Simulation summary

1. VO2 in Pbca, no. 61: r²SCAN+U and HSE06 ε_∞ 6.53, ionic contribution to the dielectric constant 19.8, real part of the refractive index 2.55, optical birefringence 0.231, reflectance R (hν < E_g) 0.191, electronic polarisability 4.76 Å³ per formula unit; vs measured: VO2 (P21/c): electronic permittivity 9.7, refractive index 2.51 (at 630 nm)
2. MnAlSi in Pnma: r2SCAN ε_∞ 19.3, ionic contribution to the dielectric constant 25.0, real part of the refractive index 4.39, optical birefringence 0.202, reflectance R (hν < E_g) 0.396, electronic polarisability 7.29 Å³ per formula unit
3. Sr5Si2N6 in C2/c: HSE06 ε_∞ 4.64, real part of the refractive index 2.16, optical birefringence 0.019, reflectance R (hν < E_g) 0.134, electronic polarisability 28.2 Å³ per formula unit
4. BaCuV2O7 in Pnma: r²SCAN and HSE06 ε_∞ 3.76, ionic contribution to the dielectric constant 5.18, real part of the refractive index 1.94, optical birefringence 0.111, reflectance R (hν < E_g) 0.102, electronic polarisability 17.7 Å³ per formula unit
5. rhombohedral CuScO2: r2SCAN ε_∞ 5.51, ionic contribution to the dielectric constant 7.01, real part of the refractive index 2.35, optical birefringence 0.190, reflectance R (hν < E_g) 0.162, electronic polarisability 7.29 Å³ per formula unit
6. CaCoN in P4/mmm, no. 123: HSE06 ε_∞ 10.3, real part of the refractive index 3.21, optical birefringence 0.308, reflectance R (hν < E_g) 0.276, electronic polarisability 8.14 Å³ per formula unit
7. Gd4Hf3O12 in P-1, no. 2: HSE06 ε_∞ 3.97, real part of the refractive index 1.99, optical birefringence 0.038, reflectance R (hν < E_g) 0.110, electronic polarisability 30.6 Å³ per formula unit
8. Tl2GeS3 in P-1: HSE06 ε_∞ 6.53, real part of the refractive index 2.55, optical birefringence 0.238, reflectance R (hν < E_g) 0.191, electronic polarisability 24.5 Å³ per formula unit
9. Ba3Zn6Si4TeO20 in C2/m, no. 12: HSE06 ε_∞ 3.07, real part of the refractive index 1.75, optical birefringence 0.030, reflectance R (hν < E_g) 0.075, electronic polarisability 44.0 Å³ per formula unit
10. BiSbTe3 in P2/m, no. 10: r²SCAN and r²SCAN+rVV10 ε_∞ 29.4, ionic contribution to the dielectric constant 77.5, real part of the refractive index 5.42, optical birefringence 1.268, reflectance R (hν < E_g) 0.474, electronic polarisability 36.7 Å³ per formula unit
11. LiDyO2 in Pnma, no. 62: HSE06 ε_∞ 3.40, real part of the refractive index 1.84, optical birefringence 0.100, reflectance R (hν < E_g) 0.088, electronic polarisability 5.25 Å³ per formula unit
12. Y3ONSe2 in C2/m, no. 12: HSE06 ε_∞ 5.67, real part of the refractive index 2.38, optical birefringence 0.073, reflectance R (hν < E_g) 0.167, electronic polarisability 21.1 Å³ per formula unit
13. CsMgBr3 in P63/mmc: r²SCAN and r²SCAN+rVV10 ε_∞ 3.01, ionic contribution to the dielectric constant 3.83, real part of the refractive index 1.74, optical birefringence 0.011, reflectance R (hν < E_g) 0.072, electronic polarisability 15.2 Å³ per formula unit
14. Ca2ZnMoN4 in Pmn21: r2SCAN ε_∞ 5.62, ionic contribution to the dielectric constant 7.25, real part of the refractive index 2.37, optical birefringence 0.236, reflectance R (hν < E_g) 0.165, electronic polarisability 17.4 Å³ per formula unit
15. Ba4LaCrTi4O15 in Cmmm, no. 65: HSE06 ε_∞ 5.37, real part of the refractive index 2.32, optical birefringence 0.018, reflectance R (hν < E_g) 0.158, electronic polarisability 44.4 Å³ per formula unit
16. Mg2TiSnO6 in R3, no. 146: HSE06 ε_∞ 4.03, real part of the refractive index 2.01, optical birefringence 0.022, reflectance R (hν < E_g) 0.112, electronic polarisability 12.7 Å³ per formula unit
17. Ba3Mn2TiO9 in P63/mmc: HSE06 ε_∞ 5.52, real part of the refractive index 2.35, optical birefringence 0.170, reflectance R (hν < E_g) 0.162, electronic polarisability 27.3 Å³ per formula unit
18. Sr4Sb6O19 in I23, no. 197: r2SCAN ε_∞ 3.41, ionic contribution to the dielectric constant 7.20, real part of the refractive index 1.85, optical birefringence 0.000, reflectance R (hν < E_g) 0.088, electronic polarisability 43.9 Å³ per formula unit
19. K4Be3O5 in C2/c, no. 15: HSE06 ε_∞ 2.48, real part of the refractive index 1.57, optical birefringence 0.016, reflectance R (hν < E_g) 0.050, electronic polarisability 13.8 Å³ per formula unit
20. NaFe3(SO4)2(OH)6 in C2, no. 5: HSE06 ε_∞ 3.11, real part of the refractive index 1.76, optical birefringence 0.107, reflectance R (hν < E_g) 0.076, electronic polarisability 25.3 Å³ per formula unit; vs measured: NaFe3(SO4)2(OH)6 (natrojarosite, R-3m): refractive index 1.75 (at 589 nm, along c)
21. SnP2Se6 in R3: r²SCAN and r²SCAN+rVV10 ε_∞ 8.24, ionic contribution to the dielectric constant 3.81, real part of the refractive index 2.87, optical birefringence 0.563, reflectance R (hν < E_g) 0.234, electronic polarisability 39.6 Å³ per formula unit
22. Zn2TeSe in P-4m2, no. 115: r²SCAN and r²SCAN+rVV10 ε_∞ 7.18, ionic contribution to the dielectric constant 2.84, real part of the refractive index 2.68, optical birefringence 0.000, reflectance R (hν < E_g) 0.208, electronic polarisability 16.2 Å³ per formula unit
23. MoF3 in R-3c: r²SCAN+U and HSE06 ε_∞ 2.66, ionic contribution to the dielectric constant 2.19, real part of the refractive index 1.63, optical birefringence 0.044, reflectance R (hν < E_g) 0.058, electronic polarisability 4.83 Å³ per formula unit
24. La2BiCuS5 in Pnma, no. 62: HSE06 ε_∞ 8.51, real part of the refractive index 2.92, optical birefringence 0.119, reflectance R (hν < E_g) 0.240, electronic polarisability 35.1 Å³ per formula unit